DFT results

Formula  Symmetry  System  Theory  Remark  Result
diffusion of the interstitial C along the Σ7 (321)[-111] symmetric tilt grain boundary in CsCl-type RuAl  -  -  PBEsol  not checked against measurements  migration barrier (along [-111]) 1.66 eV; migration barrier (along [1-45]) 2.27 eV; migration barrier in the easiest direction minus the bulk's -0.07 eV; migration barrier in the easiest direction minus the bulk's, plus the segregation energy -1.29 eV
the reaction NH3* → NH2* + H* on Ir(111) precovered with 1.9 hfac per nm²  -  1.61 nm² cell, hfac: hexafluoroacetylacetonate  RPBE//rev-vdW-DF2  the clean surface's cell may differ in width  energy of the transition state less that on the clean surface, both relative to the gas 0.23 eV
clean tungsten (110) surface  -  reaction F* + SiF3* → SiF4 (ligand's removal by a reducing agent's fragment; following SiF4 → SiF3* + F*; the grafted Si is bonded to three W of the surface), 1.13 nm² slab cell  r2SCAN+rVV10  -  zero-point correction to the reaction energy (to the separated products) 0.03 eV
theta-Al$_{2}$O$_{3}$  -  H interstitial ($\mathrm{H_{i}}$), charge +1, Cs symmetry, local vibrational mode: the highest of 2, mainly a stretch of O-H  r²SCAN  -  harmonic wavenumber 3592 cm-1; harmonic wavenumber (D in place of the defect's H) 2611 cm-1; harmonic wavenumber (¹⁸O in place of ¹⁶O at an O 0.97 Å from the defect's H) 3581 cm-1
GaN(10$\bar{1}$0) with one F on each top Ga and one H on each top N, after 4.1 N per nm² are each replaced by 3 F  -  lateral cell area of 0.99 nm²  r2SCAN+rVV10  -  mean Bader charge before the modification (surface Ga bonded to 2 F of the added atoms) 1.75 e; mean Bader charge after the modification (surface Ga bonded to 2 F of the added atoms) 1.88 e; mean length of the intact back bonds to N before the modification (surface Ga bonded to 2 F of the added atoms) 1.942 Å; mean length of the intact back bonds to N after the modification (surface Ga bonded to 2 F of the added atoms) 1.927 Å
cassiterite (SnO$_{2}$)  -  substitutional Sc impurity at the Sn site ($\mathrm{Sc_{Sn}}$), charge 0, spin 1/2, about Cs symmetry, nucleus: Sn with 6 O at 2.05 to 2.07 Å, 4.84 Å from the atom with the most spin, mean of 2 alike  r2SCAN on HSE06 geometries  -  net spin on the atom (in its Voronoi cell) -0.001 electrons
ordered AlSb$_{0.125}$As$_{0.875}$  F$\bar{4}$3m  substitutional Sn impurity at the Sb site ($\mathrm{Sn_{Sb}}$), atomically ordered alloy, each species in equilibrium with its pure elemental phase  r2SCAN with HSE06 band edges  not checked against measurements  formation energy with Fermi level in mid gap 1.82 eV; most stable charge with Fermi level in mid gap -1 e
GaF$_{3}$(01$\bar{1}$2) plus one GaF$_{3}$ unit  -  reaction Ga* + 3 F* + SiI4(g) → GaF2I(g) + SiFI3(g) at the added Ga atom (originally bonded to 6 F), lateral cell area of 2.01 nm²  HSE06-D3(BJ)//r2SCAN+rVV10  r2SCAN+rVV10 missed its lab check on which materials etch  overall reaction energy per atom removed 1.39 eV
amorphous oxide of In and Ga in the atomic ratio 1:5  -  O atom (bonded to 1 In and 2 Ga; 2.31 Å from the defect) at an O vacancy (charge +2; the missing O was bonded to 1 In and 2 Ga; nearest metals Ga at 1.7 Å, Ga at 2.3 Å, In at 2.5 Å, Ga at 3.0 Å and Ga at 3.2 Å)  HSE06 on r2SCAN geometries  such values missed their lab check; a learned potential made the glass  quadrupole coupling C_Q of ¹⁷O 5.39 MHz
reaction CN* → C* + N* on Al/Cu-terminated η2-CuAl(001) (axes b < c < a)  -  -  harmonic transition-state theory on r2SCAN+rVV10//rev-vdW-DF2  the same calculation in rev-vdW-DF2 missed its lab check on barriers  log10 of the forward rate constant in s⁻¹ (200 °C) -19.1; log10 of the forward rate constant in s⁻¹ (300 °C) -13.6; log10 of the forward rate constant in s⁻¹ (400 °C) -9.7; log10 of the backward rate constant in s⁻¹ (300 °C, per site at unit coverages) -4.7
amorphous 1:2:1 indium-gallium-zinc oxide  -  O atom (bonded to 1 In and 2 Ga; 3.90 Å from the defect) at interstitial H (charge +1; as a hydroxyl; nearest metals Ga at 2.5 Å, Zn at 2.5 Å, Zn at 2.6 Å, In at 2.8 Å and Ga at 3.0 Å)  LAK on r2SCAN geometries  such values missed their lab check; a learned potential made the glass  quadrupole coupling C_Q of ¹⁷O 4.48 MHz
VN  Fm$\bar{3}$m  under (001)[110] shear, all other stress components relaxed  PBEsol  the same calculation in r2SCAN missed its lab check; in r2SCAN the structure is unstable, or nearly so, even before it's strained; earlier instabilities weren't tested  ideal shear strength (first peak of the true stress) 34.3 GPa